- Cs5F4Cl [C2/m, no. 12], shear strain of +1.12% between the [100] and [010] directions: DFT (r2SCAN) (remark: without LO-TO splitting) maximum zone-center phonon frequency (no LO-TO splitting) 200 1/cm
- LuSbI6 [C2]: HSE06+D3 (remark: without LO-TO splitting) maximum zone-center phonon frequency (no LO-TO splitting) 163 1/cm
- SrAuSn2Si [I4mm, no. 107]: DFT-PBEsol (remark: without LO-TO splitting) maximum zone-center phonon frequency (no LO-TO splitting) 339 1/cm
- In2BiSbSe4Te2 [Cm]: rVV10 (remark: without LO-TO splitting) maximum zone-center phonon frequency (no LO-TO splitting) 171 1/cm
- Hf2N [P-3m1, no. 164]: DFT (r2SCAN) (remark: without LO-TO splitting) maximum zone-center phonon frequency (no LO-TO splitting) 501 1/cm
- KNaCdTe2 [I-4m2, no. 119]: DFT (LDA) (remark: without LO-TO splitting) maximum zone-center phonon frequency (no LO-TO splitting) 218 1/cm
- SnI2 [P3m1], +1.12% shear strain between [0001] and [1-100]: rVV10 (remark: without LO-TO splitting) maximum zone-center phonon frequency (no LO-TO splitting) 143 1/cm
- MgCd5Se6 [P3m1, no. 156]: DFT-PBEsol (remark: without LO-TO splitting) maximum zone-center phonon frequency (no LO-TO splitting) 292 1/cm
- Pd5Pt [P4/mmm, no. 123]: DFT (r2SCAN) (remark: without LO-TO splitting) maximum zone-center phonon frequency (no LO-TO splitting) 214 1/cm
- TiCu3 [Pmmn, no. 59], -3% uniaxial strain parallel to [010]: DFT (r2SCAN) (remark: without LO-TO splitting) maximum zone-center phonon frequency (no LO-TO splitting) 278 1/cm
- AuGaS2 [I-42d], on the lattice of AgGaS2: MACE-MPA-0 (machine-learned potential) (remark: without LO-TO splitting) maximum zone-center phonon frequency (no LO-TO splitting) 295 1/cm
- LiRuF6 [R-3, no. 148]: DFT-PBEsol (remark: without LO-TO splitting) maximum zone-center phonon frequency (no LO-TO splitting) 654 1/cm